First-principles data

Within DFT-PBEsol, Ti5Ta (P-62m, No. 189) is found to have a DOS near EF (about ±0.4 eV) of 1.417 states/eV per atom. An O atom occupying a F lattice site (site 2 of 3) in Pd2F5 (P-1, No. 2) (on 1 of 20 sublattice sites) was studied in DFT-HSE06, where its DOS near EF (about ±0.4 eV) equals 0.234 states/eV per atom. Within DFT-PBEsol, a neutral Cu-on-Si antisite in Zr2Cu2GeSiSb2 (P-4m2, No. 115) (32-atom supercell, referenced to the pure elements) is found to have a defect formation enthalpy ΔHf of 0.9 eV. Within r2SCAN+SOC, a neutral V-on-Nb antisite (site 3 of 3) in Nb3V2C2N3 (P3m1) (40-atom cell, from the pure elements) (remark: doubtful: it includes the strain energy of another functional's geometry) is found to have a defect formation enthalpy ΔHf of 0.2 eV. Within DFT-r2SCAN, an In atom occupying an Ag lattice site in Ca5Ag2Cd (Fmmm, No. 69) (on 1 of 8 sublattice sites) is found to have a substitution energy E_sub of -0.4 eV. Zn2Cr3AlSe8 (R-3m) was studied in HSE12, where its maximum site-projected spin moment equals 3.159 Bohr magnetons. Within PET-OMat-S (machine-learned potential), FeCoPtNi (I-4m2, No. 119) is found to have a lowest zone-center optical phonon frequency (negative if imaginary) of 152.5 cm^-1. Within r2SCAN+rVV10+SOC, a neutral Pt interstitial in Zr4PtSi (P4/mcc, No. 124) (supercell size: 24 atoms) is found to have a DOS near EF (about ±0.4 eV) of 0.826 states/eV per atom. MgCN2 (R-3m, No. 166) was studied in DFT (LDA), where its hole conductivity effective mass (directional harmonic mean) equals 1.142 m0. Within SevenNet-0 (machine-learned potential), VB (Pnma, No. 62) is found to have a Hill shear modulus of 110.0 GPa, a polycrystalline Young's modulus (Hill) of 291.3 GPa, a Poisson's ratio νH in the Hill approximation of 0.324, a longitudinal sound velocity vl (polycrystalline) of 8.684 km/s, a transverse acoustic velocity vT in polycrystalline form of 4.435 km/s and a θD from elastic constants of 706.9 K. Al substituting for Ti in MgTiTa2O8 (C2) (1 in 4) was studied in DFT-HSE06, where its calculated widest DOS gap near the Fermi level EF equals 3.891 eV, its calculated gap between the highest occupied and lowest unoccupied levels equals 0.090 eV, its total spin magnetic moment of the cell equals 1 Bohr magnetons and its maximum site-projected spin moment equals 0.250 Bohr magnetons. Within MACE-MPA-0 (machine-learned potential), the (100) surface of RuO2 (P42/mnm) (4.5 Å film) is found to have a surface energy γ of 1.3 J m-2. CaTaNO2 (I4/mcm, No. 140) was studied in DFT-r2SCAN, where its average volume per atom equals 12 Å³/atom. The (001) surface of La2NiAgZn (P2_1/m, No. 11) (film thickness 20.7 Å) was studied in DFT-HSE06 (remark: doubtful: it includes the strain energy of another functional's geometry), where its surface energy γ equals 0.7 J m-2. Within vdW-DF3-opt1, the (100) surface of Ba2MgS2I2 (I4/mmm) (5.0 Å film) is found to have a calculated bandgap of 2.8 eV. Within r2SCAN+D3(BJ), a Te atom occupying a Se lattice site in β-InSe (on 1 of 16 sublattice sites) is found to have a lattice parameter a of 4.038 angstrom, a unit-cell parameter c of 17.15 angstrom, a ⟨dNN⟩ (dopant site, 3-fold coordination) of 2.801 angstrom and a per-atom volume change ΔV/V0 of 1.546 %.